Calculated properties

* manganese mononitride (MnN) [P63/mmc, hexagonal]: r2SCAN total magnetic moment per atom 0.0 μB/atom
* ordered CdTe0.5Se0.5 [I-42d, tetragonal], face: (1 0 2): r2SCAN+rVV10 {102} Wulff area fraction 63 %
* Ca3Pd2Cu [Pnma, orthorhombic]: r2SCAN compression modulus 46 GPa
* Fe3Pd5(2 2 1) [Cmmm, orthorhombic]: r2SCAN surface energy γ 1.6 J/m^2
* BaSn(AsO4)2 [C2/m, monoclinic]: HSE06 computed E_gap 4.8 eV
* Ni5Ga2Sb [I4/mmm, tetragonal]: r2SCAN (remark: the magnetic order is undecided) highest magnetic moment on any atom 0.12 μB, spontaneous magnetization 0.05 T, unsigned degree of spin polarisation at EF 1 %, energy of the lowest non-ferromagnetic order relative to the ferromagnetic state 1 meV per magnetic atom
* CaHf2OsIr2 [P-3m1, trigonal]: r2SCAN computed E_gap 0.0 eV
* ErBi2O4I [P4/mmm, tetragonal]: the study of doping limits (r2SCAN, against HSE06's band edges) n-type dopability limit below the conduction-band minimum (CBM) -0.33 eV, p-type doping limit relative to the valence band maximum 0.31 eV
* Ta8Ru [R-3, rhombohedral]: r2SCAN+rVV10 volume 17 Å³/atom
* YZr5N4 [C2/m]: PBEsol modulus of rigidity 101 GPa, Young's modulus (Y) 256 GPa
* LiBa3Sn3 [C2/m, monoclinic]: r2SCAN+rVV10 total magnetic moment per atom 0.0 μB/atom
* Sc4N [C2/c, monoclinic]: r2SCAN+rVV10 total magnetic moment per atom 0.0 μB/atom
* zirconium orthogermanate (ZrGeO4) [I41/amd, tetragonal]: HSE06 total magnetic moment per atom 0.0 μB/atom
* Sc2PdIn [P4/mmm], (103) surface: r2SCAN (remark: perhaps lowered by a distortion) surface energy γ 1.2 J/m^2
* CdSiAsP [I212121, orthorhombic]: r2SCAN enthalpy of formation -0.2 eV atom⁻¹
* HfZrIr(0 1 0) [Pnma, orthorhombic]: r2SCAN surface energy γ 2.0 J/m^2
* Gd2HfN3(10-13) [P-3m1, trigonal]: r2SCAN surface energy γ 1.5 J/m^2
* Sc6Ru7Ga16 [Fm-3m, cubic], neutral Ga vacancy defect (Vac(Ga)): r2SCAN change in net magnetic moment per vacancy 0.00 μB
* Zr2MnFe3(01-15) [R-3m, rhombohedral]: r2SCAN surface energy γ 2.3 J/m^2
* SbAsS3 [Pnma, orthorhombic], Ge-on-As substitution (Ge(As)): the study of a defect (r2SCAN+rVV10, against HSE06's band edges) E_form (mid-gap Fermi level, growth conditions favoring the defect) 0.39 eV
* PbLa2O2 [I4/mmm, tetragonal]: r2SCAN compression modulus 54 GPa
* WFeP [Pnma]: PBEsol average surface energy γ_avg of the Wulff particle 2.47 J/m^2, fraction of the Wulff shape covered by the predominant {hkl} family 59 %, flatness of the equilibrium crystal shape 1.03, elongation ratio of the Wulff shape 1.03, Wulff shape sphericity Ψ 0.92, E_form (5 nm NP) -0.332 eV atom⁻¹
* Al12Pb(0 0 1) [I4/mmm, tetragonal], slab: large: r2SCAN energy of oxygen adsorption with the regularized-restored SCAN (r²SCAN) functional -1.767 eV
* MoSe [P63/m, hexagonal]: r2SCAN modulus of rigidity 13 GPa, Young's modulus (Y) 34 GPa